formula, symmetry, case, theory, remark, result
monoclinic P21/c HfO2 with 18.8% cation-site La doping and 4.69% of O sites vacant for charge compensation, -, "fully relaxed, single Hf26La6O61 SQS", DFT (LDA), -, "tr(ε^S)/3 (static, relative) 19.0; smallest principal static relative permittivity, strain-clamped 16.8; median principal value of the static relative permittivity tensor, constant strain 19.1; largest eigenvalue of the static dielectric tensor at fixed strain 20.9"
gas-phase silyl-transfer TS leading from the reactants SiH2Cl2 and SiH4 to the products SiH3SiH2Cl and HCl, -, singlet pathway, ωB97X-D3(BJ), -, r(Si–Cl) for the bond being broken 2.54 angstrom; breaking-bond Si-Cl MBO 0.51; r(H–Si) for the bond being broken 1.75 angstrom; breaking-bond H-Si MBO 0.34; incipient Si–Si bond length 2.57 angstrom; Mayer bond order for the newly forming silicon–silicon bond 0.53
reaction Ru(tmm)(CO)3* + O* → Ru(CO)3* + CH2C(CH2)CH2O* on Ru(10-15), -, tmm: trimethylenemethane, r2SCAN+rVV10//rev-vdW-DF2, "the same calculation in rev-vdW-DF2 missed its lab check; the saddle is only one stage's, and another may be higher; a much lower path may exist; DFT didn't follow the whole path", barrier height from the separately adsorbed reactants 3.04 eV
H segregated at the fcc Ir Σ5 (210)[001] symmetric tilt GB, -, "solute in interstitial positions, 6.05 per nm² of boundary area", LAK + Landauer transport, the same calculation in r2SCAN missed its lab check on pure metals' clean boundaries, segregation-induced change in GB specific resistance -0.024 fΩ m²; ASR (area-specific resistance) 0.463 fΩ m²; 1 − T̄ (T̄ = mean electron transmission probability) 48.3 %; ballistic Landauer conductance per unit area 1.045 ×10¹⁵ S/m²
neutral Pd atom interacting with a neutral Hg atom in vacuum, -, "Hg → Pd (at rest), vs. E_lab, classical scattering on the repulsive part of V(r), lowest state found", scalar-relativistic r2SCAN, not checked against measurements, Sn at 288 eV 736 eV Å²; Sn at 865 eV 1440 eV Å²; Sn at 2885 eV 2760 eV Å²; Sn at 8655 eV 4680 eV Å²
h-boron nitride, P6_3/mmc, Ce replacing B (Ce_B), DFT-HSE06, -, minimum Ce–N interatomic distance in charge state +1 2.07 angstrom; displacement of Ce from the lattice site in charge state +1 1.08 angstrom; minimum Ce–N interatomic distance in charge state 0 2.18 angstrom; displacement of Ce from the lattice site in charge state 0 1.09 angstrom; minimum Ce–N interatomic distance in charge state -1 2.23 angstrom; displacement of Ce from the lattice site in charge state -1 1.18 angstrom
amorphous TiO2 with 4.1 OH per nm², -, "(2,4-dimethylpentadienyl)(ethylcyclopentadienyl)ruthenium adsorbed, 1.46 nm² cell", transition-state theory on r2SCAN+rVV10, not checked against measurements; one patch of a glass that a learned potential made, "Arrhenius desorption activation energy of the intact molecule at 250 °C 1.29 eV; log10 of the attempt frequency for molecular desorption in s⁻¹ at 250 °C 17.9; lg(k_des/s⁻¹), molecular desorption, T = 150 °C 2.5; lg(k_des/s⁻¹), molecular desorption, T = 250 °C 5.5; lg(k_des/s⁻¹), molecular desorption, T = 350 °C 7.5; lg(k_des/s⁻¹), molecular desorption, T = 450 °C 8.9"
"antipolar orthorhombic (Pbca) ZrO2 with Ce on 12.5% of the cation sites, with the dopants clustered on neighbouring sites", -, "stress-free, Zr28Ce4O64 cell", DFT-PBEsol, not checked against measurements, computed Eg (counting any defect levels) 2.14 eV
"H-transfer step from adsorbed CH3CHC to the Mo(110) surface, CH3CHC* → CH2CHC* + H*", -, -, optB88-vdW//rev-vdW-DF2, not checked against measurements, "reaction energy relative to isolated adsorbed species, without coadsorbate interactions -0.50 eV"
gaseous LuBr2, -, name: lutetium dibromide, ωB97X-D3(BJ), -, zero point energy (ZPE) 0.032 eV
α-cristobalite SiO2(101) surface with 4.9 single silanol groups per nm², -, "C atom (in a molecule with no bond to the surface; bonded to 3 H and C) of intact adsorbed BuPO3H2, adsorbate coverage of 0.61 per nm²", r2SCAN+rVV10, -, d(C–H) 1.09 angstrom; C–C bond length 1.52 angstrom; vertical offset Δz from the highest non-H atom of the pre-adsorption surface 3.8 angstrom
In-Zn-O in the amorphous phase (In:Zn at. ratio 1:2), -, "O atom (bonded to 3 In and 1 Zn; 3.61 Å from the defect) at interstitial H (charge +1; as a hydroxyl; nearest metals Zn at 2.3 Å, In at 2.6 Å, In at 2.8 Å, In at 2.9 Å and Zn at 3.2 Å)", HSE06 on r2SCAN geometries, such values missed their lab check; a learned potential made the glass, electric quadrupole coupling constant C_Q of the O-17 nucleus 2.57 MHz
(10-10) surface of AlN with one NH2 group bonded to each outermost aluminum and one hydrogen atom to each outermost nitrogen, -, "band of the antisymmetric Mo-O stretch of O bonded to Mo (mixed with the twist of NH2 bonded to Al and Mo; one mode per cell) at the reacting site after the step N-H* + MoO2Cl2 → N-MoO2Cl* + HCl, supercell cross-section 0.9 nm²", r2SCAN+rVV10, the product may have lower forms, harm. freq. 885 cm-1
Σ3 (331)//(5 5 11) asymmetric [1-10] tilt grain boundary in cubic diamond Si, -, -, DFT-PBEsol, not checked against measurements, grain boundary energy per unit area 0.349 J/m²
Ir3MgSi7, R-3c, r2SCAN-optimized geometry, PBEsol + Boltzmann transport with a constant mean free path, the same calculation in r2SCAN missed its lab check, apparent carrier concentration from the magnitude of the mean Hall coefficient at 295 K 0.837 ×10²² cm⁻³; Hall mobility per nanometre of carrier mean free path (T = 295 K) 2.79 cm2/V·s
"thermal ALD of NiSi on Ni/Si-terminated NiSi(111) from NiCp(NO), then Si2Cl6, then H2", -, "doses: 10 Pa for 2 s then 100 Pa for 10 s then 100 Pa for 10 s, with 5 s purges", a mean-field microkinetic model on optB88-vdW//rev-vdW-DF2 (worse than guessing on published processes), "this model missed its lab check; the model has no sink for the precursor's carbon, so any that stays limits growth; saturation is unsure, as dense layers rebuild the surface; no growth of NiSi, with solid SiO2 favoured; that may be false, as this functional puts deposition too far uphill; not yet steady", net number of Ni atoms deposited per unit area per cycle at 300 °C 0.11 atoms/nm²; net number of Si atoms deposited per unit area per cycle at 300 °C 0.00 atoms/nm²
zinc-blende SiGe, F-43m, "vacancy of Si, an ordered alloy, in its lowest form at each charge", DFT-HSE06, the spin is unsure; not checked against measurements, "thermodynamic transition level ε(0/-1) relative to the valence band maximum at a hydrostatic volumetric strain of -1.5% 0.536 eV; thermodynamic transition level ε(0/-1) relative to the valence band maximum at a hydrostatic volumetric strain of +1.5% 0.439 eV; (0/-1) transition level above the valence band maximum under +2% biaxial (001) in-plane strain, for the lowest-energy orientation 0.355 eV; thermodynamic transition level (0/-1) relative to the valence band maximum, uniaxial stress along [110] giving -1% strain, energetically preferred orientation 0.524 eV; thermodynamic transition level (0/-1) relative to the valence band maximum, uniaxial stress along [110] giving +1% strain, energetically preferred orientation 0.455 eV"
gas-phase ion-pair formation e⁻ + InMe2(iPr) → InMe(iPr)⁺ + CH3⁻ + e⁻, -, -, ωB97M-V//ωB97X-D3(BJ), not checked against measurements, thermochemical threshold at 0 K 8.34 eV
the gas-phase dissociation BMe3(OH2)⁺ → BMe3 + H2O⁺, -, -, ωB97M-V//ωB97X-D3(BJ), not checked against measurements, dissociation energy at 0 K 3.87 eV
AlHf, Cmcm, Al–vacancy pair on the Hf sublattice, PBEsol + transition-state theory with r2SCAN vibrations, the same calculation in r2SCAN missed its lab check on diffusion in compounds; its lowest form is Al vacancy plus 2 × Al on Hf's site; a lower path may exist, base-10 logarithm of the c-axis defect diffusivity in cm²/s at 300 °C -18.7
non-crystalline In–Ga–Zn oxide with [In]:[Ga]:[Zn] = 1:3:2, -, "In atom (with a share of the trapped electrons; neighbours O at 2.25, 2.30, 2.35, 2.56 and 2.64 Å; nearest metal Zn at 2.84 Å; 3.27 Å from the defect) at interstitial H (charge -1; as a hydroxyl; nearest metals Ga at 2.3 Å, Zn at 2.6 Å, Ga at 2.7 Å, Zn at 2.9 Å and Zn at 3.3 Å)", HSE06 ΔSCF on r2SCAN geometries, "not checked against measurements; a learned potential made the glass; metals trap two of the electrons, and in HSE06 such forms are almost never as stable as charge +1; without the cell's charged background, about 0.2 eV higher per unit of positive charge", In 3d core-level shift (CLS) from the mean In binding energy in the pristine film -0.55 eV
LuSi, Cmcm, interstitial Lu, PBEsol + dilute-defect thermodynamics, not checked against measurements, effective defect formation energy in the stoichiometric compound at low temperature 6.47 eV
surface step CH3CH* + O* → CH3C* + OH* on the (211) face of rhodium, -, -, rev-vdW-DF2, -, "breaking C-H bond distance at the TS 1.41 angstrom; H–O distance in the transition state, forming bond 1.23 angstrom; TS imaginary mode frequency with a frozen slab (absolute value) 1377 cm-1; Bader charge on the adsorbate in the transition state (net) -0.74 e; ZPE difference between transition state and initial state -0.15 eV"
cobalt monosilicide (CoSi), P2_13, "Si self-interstitial (Si_i), forcing a single Co atom off its regular site", DFT-r2SCAN, -, "ΔV_rel, 216-site supercell 20.8 Å3; minimum interatomic distance between the defect atom and Co 2.04 angstrom; QTAIM charge of the Si defect atom 0.73 e"